DFT results

crystal; space group; theory; F_vib(50 K) [meV atom⁻¹]; F_vib(100 K) [meV atom⁻¹]; F_vib(200 K) [meV atom⁻¹]; F_vib(298 K) [meV atom⁻¹]; F_vib(600 K) [meV atom⁻¹]; F_vib(1000 K) [meV atom⁻¹]
strontium titanium ruthenium oxide Sr4TiRuO8; No. 65; DFT-r2SCAN; 54; 52; 41; 21; -80; -269